First-principles data

Q: What does rev-vdW-DF2 give for the reaction CH3OH* → CH3O* + H* on Ir(211) precovered with 1.6 (Cp) per nm² (1.82 nm² cell) (remark: not checked against measurements)?
A: The ΔE_rxn (species adsorbed separately) is -0.75 eV.

Task: estimate the rev-vdW-DF2//r2SCAN+rVV10 result for the reaction Bi (second layer) + Si (top layer) → Bi (top layer) + Si (second layer) (direct exchange between the top two layers; the two bonded atoms swap places directly, with no adatom or vacancy to help) on clean Si(001)-(2×1) (2.36 nm² surface cell) (remark: not checked against measurements).
Answer: reaction energy (negative = exothermic) -1.43 eV

Q: What does RPBE//r2SCAN+rVV10 give for the ligand transfer F* + SiCl2(CH3)2 → Cl* + SiFCl(CH3)2, which hands Cl to the added Ga atom (originally bonded to 6 F) on GaF3(01-12) with a single GaF3 unit added (2.01 nm² surface cell) (remark: not checked against measurements; the product has a lower form)?
A: The reaction energy from the strongest-bound state located to the separated products is 0.17 eV.

Task: estimate the rev-vdW-DF2//r2SCAN+rVV10 result for the reaction N-H* + Ti(NMe2)4 → N-Ti(NMe2)3* + HNMe2 (first ligand exchange) on (10-10) face of AlN with all outermost Al singly NH2-terminated and all outermost N singly H-terminated (0.93 nm² supercell) (remark: not checked against measurements; other bonds change too).
Answer: ΔE from infinitely separated reactants to infinitely separated products 0.59 eV, ΔE (separated reactants → adsorbed products, before desorption) -0.17 eV and energy required to desorb the gaseous product 0.76 eV

Task: estimate the RPBE//rev-vdW-DF2 result for SiF2(ads) → SiF(ads) + F(ads) on tetragonal MoSi2(110) (Mo/Si termination) (remark: not checked against measurements).
Answer: ΔE_rxn (species adsorbed separately) 0.47 eV

Task: estimate the RPBE//rev-vdW-DF2 result for the reaction CCCC(CF)O* → CCCC(C)O* + F* on Al/Cu-terminated η2-CuAl(001) (axes b < c < a) (remark: not checked against measurements; the surface itself rearranges).
Answer: ΔE_rxn (species adsorbed separately) -2.06 eV

Q: What does r2SCAN+rVV10 give for the ligand transfer Cl* + HCOOH → HCOO* + HCl, which hands HCOO to a top Ga atom (originally bonded to 3 N and 2 Cl) on GaN(0001), with three Cl for every four top Ga atoms (1.05 nm² cell) (remark: not checked against measurements; other bonds change too; the polar slab has an unscreened field; the product has a lower form)?
A: The ΔEr from isolated reactants to desorbed products is 0.42 eV.

Q: What does optB88-vdW//rev-vdW-DF2 give for the surface reaction RuHCl(CO)3(ads) + H(ads) → RuCl(CO)3(ads) + H2(ads) on Al/Ru-terminated RuAl(110) (remark: this method puts whole depositions too far uphill)?
A: The ΔE_rxn (species adsorbed separately) is -0.02 eV.

Task: estimate the rev-vdW-DF2 on r2SCAN+rVV10 geometries result for the reaction Si-O + H2S → Si-SH + H-O of one molecule with one Si-O bond in amorphous La2Si2O7 network (at one 1.65 Å bond of the attacked SiO4 unit, selected for low transition-state energy, the leaving O bound to 1 Si and 2 La at 96° and 108° from the bond) (remark: the same calculation in r2SCAN+rVV10 missed its lab check on reaction energies; a learned potential made the glass; other bonds change too; the search is unsure in glasses with a metal; the molecule falls apart with no barrier; the attacked bond doesn't fully break).
Answer: energy of reaction from the separated gas molecule and glass, negative when energetically favored 0.97 eV

Q: What does rev-vdW-DF2 give for the reaction SiCl2OC(CH3)(CHC(CH3)(O))* → SiClOC(CH3)(CHC(CH3)(O))* + Cl* on Co/Si-terminated CoSi2(110) (remark: not checked against measurements)?
A: The ΔE_rxn (species adsorbed separately) is -0.03 eV.

Task: estimate the optB88-vdW//rev-vdW-DF2 result for the surface step SiH2OC(CF3)(CHC(CF3)(O))* → SiHOC(CF3)(CHC(CF3)(O))* + H* on the Rh(100) surface (remark: not checked against measurements).
Answer: ΔE_rxn (species adsorbed separately) -0.82 eV

Q: What does HSE06-D3(BJ)//r2SCAN+rVV10 give for the reaction O-H* + Ga(acac)3 → O-Ga(acac)2* + Hacac (first ligand exchange) on hydroxylated β-Ga2O3 substrate, (010) face, OH site density 5.8 nm^-2 (terminal) and 5.8 nm^-2 (bridging) (1.37 nm² surface cell) (remark: not checked against measurements)?
A: The reaction energy after desorption of the gaseous product, relative to the separated reactants is -0.13 eV, the reaction energy for the lowest-energy site found, between separated reactants and separated products is -0.94 eV, the reaction energy ΔE, separated reactants → adsorbed products (before desorption) is -1.01 eV and the ΔE_des of the gaseous product is 0.88 eV.